DFT results

r2SCAN run on amorphous In-Ga-Zn oxide (In:Ga:Zn = 1:2:1), O atom (bonded to 2 In and 1 Ga; 3.67 Å from the defect) at interstitial H (charge -1; as a hydroxyl; nearest metals Ga at 2.4 Å, Zn at 2.5 Å, Zn at 2.5 Å, In at 2.6 Å and Ga at 2.8 Å) (remark: not checked against measurements; a learned potential made the glass; metals trap two of the electrons, and in HSE06 such forms are almost never as stable as charge +1; without the cell's charged background, about 0.2 eV higher per unit of positive charge; with the core hole its sign may differ) finished: initial-state O 1s binding-energy shift (relative to its element's mean in the defect-free film) = -0.32 eV, initial-state O 1s binding-energy shift (relative to the same atom without the defect) = -0.11 eV
r2SCAN run on low-density amorphous InGaZnO4 (4.75 g/cm³), O atom (bonded to 3 In; 3.43 Å from the defect) at an O vacancy holding one H (charge -1; as H on metal; the missing O was bonded to 3 In; nearest metals In at 2.0 Å, In at 2.2 Å, In at 2.3 Å, Ga at 3.2 Å and Zn at 3.6 Å) (remark: not checked against measurements; a learned potential made the glass; it may ionize in a larger cell; metals trap two of the electrons, and in HSE06 such forms are almost never as stable as charge +1; without the cell's charged background, about 0.2 eV higher per unit of positive charge; with the core hole its sign may differ) finished: initial-state O 1s binding-energy shift (relative to its element's mean in the defect-free film) = -0.33 eV, initial-state O 1s binding-energy shift (relative to the same atom without the defect) = -0.20 eV
r2SCAN run on amorphous In-Ga-Zn-O (In:Ga:Zn = 1:1:2), O atom (bonded to 2 Ga and 1 Zn; 2.60 Å from the defect) at an O vacancy (charge 0; the missing O was bonded to 2 In and 1 Ga; nearest metals In at 2.0 Å, In at 2.4 Å, Ga at 2.6 Å, Zn at 3.1 Å and In at 3.8 Å) (remark: not checked against measurements; a learned potential made the glass; with the core hole its sign may differ) finished: initial-state O 1s binding-energy shift (relative to its element's mean in the defect-free film) = 0.55 eV, initial-state O 1s binding-energy shift (relative to the same atom without the defect) = 0.34 eV
r2SCAN run on amorphous In-Ga-Zn-O (In:Ga:Zn = 3:1:1), O atom (bonded to 2 In and 1 Zn; 3.27 Å from the defect) at an O vacancy holding one H (charge +1; as H on metal; the missing O was bonded to 2 In and 1 Zn; nearest metals In at 1.9 Å, In at 2.2 Å, Zn at 3.0 Å, Ga at 3.2 Å and In at 3.7 Å) (remark: not checked against measurements; a learned potential made the glass; includes a lasting rearrangement of the glass; without the cell's charged background, about 0.2 eV higher per unit of positive charge; with the core hole its sign may differ) finished: initial-state O 1s binding-energy shift (relative to its element's mean in the defect-free film) = -0.66 eV, initial-state O 1s binding-energy shift (relative to the same atom without the defect) = -0.11 eV
r2SCAN run on amorphous In-Ga-Zn oxide (In:Ga:Zn = 2:1:1), O atom (bonded to 3 In and 1 Zn; 3.13 Å from the defect) at interstitial H (charge -1; as a hydroxyl; nearest metals Ga at 2.4 Å, Zn at 2.5 Å, In at 2.6 Å, Zn at 2.7 Å and Ga at 3.1 Å) (remark: not checked against measurements; a learned potential made the glass; metals trap two of the electrons, and in HSE06 such forms are almost never as stable as charge +1; includes a lasting rearrangement of the glass; without the cell's charged background, about 0.2 eV higher per unit of positive charge; with the core hole its sign may differ) finished: initial-state O 1s binding-energy shift (relative to its element's mean in the defect-free film) = 0.50 eV, initial-state O 1s binding-energy shift (relative to the same atom without the defect) = -0.01 eV
r2SCAN run on amorphous In-Ga-Zn-O (In:Ga:Zn = 1:1:4), O atom (bonded to 2 In and 2 Zn; 3.51 Å from the defect) at an O vacancy (charge +2; the missing O was bonded to 1 In and 3 Zn; nearest metals Zn at 2.4 Å, Zn at 2.4 Å, Zn at 2.4 Å, In at 2.6 Å and Zn at 3.1 Å) (remark: not checked against measurements; a learned potential made the glass; includes a lasting rearrangement of the glass; without the cell's charged background, about 0.2 eV higher per unit of positive charge; with the core hole its sign may differ) finished: initial-state O 1s binding-energy shift (relative to its element's mean in the defect-free film) = 0.81 eV, initial-state O 1s binding-energy shift (relative to the same atom without the defect) = 0.36 eV
r2SCAN run on amorphous In-Ga-Zn oxide (In:Ga:Zn = 1:3:6), O atom (bonded to 2 Ga and 1 Zn; 2.91 Å from the defect) at interstitial H (charge +1; as a hydroxyl; nearest metals Zn at 2.5 Å, Zn at 2.5 Å, In at 2.7 Å, Ga at 2.9 Å and Zn at 3.0 Å) (remark: not checked against measurements; a learned potential made the glass; the structure isn't a minimum in HSE06; without the cell's charged background, about 0.2 eV higher per unit of positive charge; with the core hole its sign may differ) finished: initial-state O 1s binding-energy shift (relative to its element's mean in the defect-free film) = 0.07 eV, initial-state O 1s binding-energy shift (relative to the same atom without the defect) = 0.05 eV
r2SCAN run on non-crystalline In-Ga oxide of metal composition In:Ga = 3:1, O atom (bonded to 4 In; 2.34 Å from the defect) at an O vacancy (charge +2; the missing O was bonded to 4 In; nearest metals In at 2.4 Å, In at 2.5 Å, In at 2.6 Å, In at 3.1 Å and In at 3.2 Å) (remark: not checked against measurements; a learned potential made the glass; includes a lasting rearrangement of the glass; without the cell's charged background, about 0.2 eV higher per unit of positive charge; with the core hole its sign may differ) finished: initial-state O 1s binding-energy shift (relative to its element's mean in the defect-free film) = 0.25 eV, initial-state O 1s binding-energy shift (relative to the same atom without the defect) = 0.26 eV
r2SCAN run on amorphous In-Ga-Zn-O (In:Ga:Zn = 4:2:3), O atom (bonded to 4 In; 3.95 Å from the defect) at an O vacancy holding one H (charge +1; as H on metal; the missing O was bonded to 1 In, 1 Ga and 2 Zn; nearest metals Ga at 1.7 Å, Zn at 2.1 Å, In at 2.5 Å, Zn at 2.8 Å and Zn at 3.5 Å) (remark: not checked against measurements; a learned potential made the glass; without the cell's charged background, about 0.2 eV higher per unit of positive charge; with the core hole its sign may differ) finished: initial-state O 1s binding-energy shift (relative to its element's mean in the defect-free film) = -0.48 eV, initial-state O 1s binding-energy shift (relative to the same atom without the defect) = -0.01 eV
r2SCAN run on amorphous In-Ga-Zn-O (In:Ga:Zn = 3:1:2), O atom (bonded to 2 In and 1 Ga; 2.43 Å from the defect) at an O vacancy holding one H (charge -1; as H on metal; the missing O was bonded to 2 In, 1 Ga and 1 Zn; nearest metals Zn at 1.9 Å, Ga at 2.0 Å, In at 2.1 Å, In at 2.4 Å and Ga at 3.4 Å) (remark: not checked against measurements; a learned potential made the glass; it may ionize in a larger cell; metals trap two of the electrons, and in HSE06 such forms are almost never as stable as charge +1; without the cell's charged background, about 0.2 eV higher per unit of positive charge; with the core hole its sign may differ) finished: initial-state O 1s binding-energy shift (relative to its element's mean in the defect-free film) = 0.43 eV, initial-state O 1s binding-energy shift (relative to the same atom without the defect) = 0.13 eV
r2SCAN run on amorphous In-Ga oxide (In:Ga = 1:1), O atom (bonded to 2 In and 1 Ga; 3.43 Å from the defect) at interstitial H (charge +1; as a hydroxyl; nearest metals In at 2.7 Å, In at 2.7 Å, In at 2.9 Å, Ga at 2.9 Å and In at 3.0 Å) (remark: not checked against measurements; a learned potential made the glass; without the cell's charged background, about 0.2 eV higher per unit of positive charge; with the core hole its sign may differ) finished: initial-state O 1s binding-energy shift (relative to its element's mean in the defect-free film) = -0.12 eV, initial-state O 1s binding-energy shift (relative to the same atom without the defect) = -0.01 eV
r2SCAN run on amorphous In-Ga-Zn oxide (In:Ga:Zn = 2:2:1), O atom (bonded to 2 Ga and 1 Zn; 1.70 Å from the defect) at interstitial H (charge +1; as a hydroxyl; nearest metals Zn at 2.3 Å, Zn at 2.5 Å, In at 2.7 Å, Ga at 2.9 Å and Ga at 3.0 Å) (remark: not checked against measurements; a learned potential made the glass; includes a lasting rearrangement of the glass; without the cell's charged background, about 0.2 eV higher per unit of positive charge; with the core hole its sign may differ) finished: initial-state O 1s binding-energy shift (relative to its element's mean in the defect-free film) = 0.17 eV, initial-state O 1s binding-energy shift (relative to the same atom without the defect) = 0.56 eV
r2SCAN run on amorphous In-Ga-Zn-O (In:Ga:Zn = 5:1:3), O atom (bonded to 3 In and 2 Zn; to 2 In and 2 Zn without the defect; 2.80 Å from the defect) at an O vacancy holding one H (charge +1; as H on metal; the missing O was bonded to 3 In and 1 Zn; nearest metals Zn at 1.6 Å, In at 2.1 Å, In at 2.6 Å, Zn at 3.0 Å and In at 3.0 Å) (remark: not checked against measurements; a learned potential made the glass; without the cell's charged background, about 0.2 eV higher per unit of positive charge; with the core hole its sign may differ) finished: initial-state O 1s binding-energy shift (relative to its element's mean in the defect-free film) = 0.42 eV, initial-state O 1s binding-energy shift (relative to the same atom without the defect) = 0.42 eV
r2SCAN run on non-crystalline Ga-Zn oxide of metal composition Ga:Zn = 1:5, O atom (bonded to 4 Zn; 2.70 Å from the defect) at an O vacancy holding two H (charge 0; as two H on metals; the missing O was bonded to 4 Zn; nearest metals Zn at 1.7 Å, Zn at 1.8 Å, Zn at 2.8 Å, Zn at 2.9 Å and Zn at 3.7 Å) (remark: not checked against measurements; a learned potential made the glass; with the core hole its sign may differ) finished: initial-state O 1s binding-energy shift (relative to its element's mean in the defect-free film) = -0.10 eV, initial-state O 1s binding-energy shift (relative to the same atom without the defect) = -0.44 eV
r2SCAN run on amorphous In-Ga-Zn-O (In:Ga:Zn = 2:3:1), O atom (neighbours Ga at 1.90 Å (which has 4 O), Ga at 1.93 Å (5 O), Ga at 1.94 Å (5 O), Ga at 2.31 Å (4 O); 2.61 Å from the defect) at interstitial H (charge -1; as H on metal; nearest metals Ga at 1.6 Å, Zn at 1.7 Å, Ga at 2.5 Å, Ga at 3.0 Å and In at 3.0 Å) (remark: not checked against measurements; a learned potential made the glass; usually not the lowest form at this charge; includes a lasting rearrangement of the glass; without the cell's charged background, about 0.2 eV higher per unit of positive charge; with the core hole its sign may differ) finished: initial-state O 1s binding-energy shift (relative to its element's mean in the defect-free film) = 0.05 eV, initial-state O 1s binding-energy shift (relative to the same atom without the defect) = 0.78 eV
r2SCAN run on non-crystalline In-Ga oxide of metal composition In:Ga = 1:2, O atom (bonded to 1 In and 2 Ga; 3.47 Å from the defect) at interstitial H (charge +1; as a hydroxyl; nearest metals Ga at 2.5 Å, Ga at 2.6 Å, In at 2.7 Å, Ga at 2.7 Å and In at 2.9 Å) (remark: not checked against measurements; a learned potential made the glass; includes a lasting rearrangement of the glass; without the cell's charged background, about 0.2 eV higher per unit of positive charge; with the core hole its sign may differ) finished: initial-state O 1s binding-energy shift (relative to its element's mean in the defect-free film) = 0.38 eV, initial-state O 1s binding-energy shift (relative to the same atom without the defect) = -0.01 eV